* elementary step CCCC(CF)O* → CCCC(C)O* + F* on the Al/Cu-terminated η2-CuAl(001) surface, with cell axes ordered b < c < a: rev-vdW-DF2 breaking C-F bond distance at the TS 1.94 Å, magnitude of the imaginary vibrational wavenumber at the saddle point, slab kept rigid 199 1/cm, q_Bader(ads) at the TS -3.65 e, ΔZPE‡ (forward) -0.06 eV